At the r2SCAN level, the (0001) surface of CsTh2As2P (space group P-3m1) shows an ionization energy of 1.61 eV.

At the r2SCAN level, the (310) face of bismuth metasilicate (space group Cmc21) shows an ionization energy of 6.10 eV.

According to r2SCAN, the (010) surface of CuZnGaO2(SO4) (space group Cc) has an ionization energy of 6.00 eV.

At the r2SCAN+U level, the (100) face of Mg3CdV4F16 (space group Cmmm) shows an ionization energy of 4.52 eV.

At the r2SCAN level, the (112) face of MgIn2Ti(BO3)4 (space group P-1) shows an ionization energy of 7.19 eV.

According to r2SCAN, the (132) face of Ga2Ge2O7 (space group C2/m) has an ionization energy of 7.29 eV.

According to r2SCAN+rVV10, the (110) face of CsCuTeS3 (space group P213) has an ionization energy of 4.44 eV.

Measurements on SiC (cubic, F-43m) find an ionisation energy of 7 eV (photoemission threshold). At the r2SCAN level, the (10-10) face of 2H-silicon carbide shows an ionization energy of 5.75 eV.

According to r2SCAN, the (110) face of cubic antiperovskite Ba3BiN has an ionization energy of 1.58 eV.

At the r2SCAN level, the (131) surface of Sc4Ti2C5 (space group C2/m) shows an ionization energy of 3.97 eV.

At the r2SCAN+rVV10 level, the (10-1) face of Ba9Bi2Te6 (space group P21/c) shows an ionization energy of 3.41 eV.

According to r2SCAN, the (100) face of TlUVO6 (space group P21/c) has an ionization energy of 6.80 eV.

Experiment gives In2O3 (Ia-3) an ionisation energy of 8.15 eV. At the r2SCAN level, the (100) face of Rh2O3(II)-type indium oxide shows an ionization energy of 5.97 eV.

At the r2SCAN+rVV10 level, the (212) face of BaHgSe2 (space group Pnma) shows an ionization energy of 4.70 eV.

At the r2SCAN level, the (0001) face of NaTaS2 (space group P63/mmc) shows an ionization energy of 2.06 eV.

According to r2SCAN, the (10-14) face of CaZrN2 (space group R-3m) has an ionization energy of 3.44 eV.

At the r2SCAN+U+rVV10 level, the (0001) surface of Mn13Ge2I24 (space group P-31c) shows an ionization energy of 5.49 eV.

According to r2SCAN+rVV10, the (010) surface of NbSbO5 (space group Cc) has an ionization energy of 7.42 eV.

According to r2SCAN, the (151) surface of Sc5Ta3N10 (space group C2/m) has an ionization energy of 4.37 eV.

According to r2SCAN, the (21-34) face of Gd3InO6 (space group R-3) has an ionization energy of 4.67 eV.

According to r2SCAN, the (100) surface of HfTiO4 (space group I41/amd) has an ionization energy of 7.40 eV.

At the r2SCAN+rVV10 level, the (100) face of Cu3Ga7Al4(NH3)4Te2Se16 (space group C2) shows an ionization energy of 1.81 eV.

At the r2SCAN level, the (100) face of Ca2Al2S5 (space group C2/c) shows an ionization energy of 6.48 eV.

According to r2SCAN, the (10-14) face of Ge3Te2O12 (space group R-3) has an ionization energy of 6.66 eV.